First-principles data

Crystal & Case & Functional & Remark & ¹⁷O quadrupolar coupling constant C_Q [MHz] \\
\hline
InGaZnO₄ quenched into the amorphous state at 270 K ps⁻¹ & O atom (bonded to 1 In, 1 Ga and 2 Zn; 4.00 Å from the defect) at interstitial H (charge -1; as a hydroxyl; nearest metals Zn at 2.2 Å, Zn at 2.3 Å, In at 2.5 Å, In at 2.6 Å and In at 2.7 Å) & LAK on r²SCAN geometries & such values missed their lab check; a learned potential made the glass; metals trap two of the electrons, and in HSE06 such forms are almost never as stable as charge +1; includes a lasting rearrangement of the glass & 2.03 \\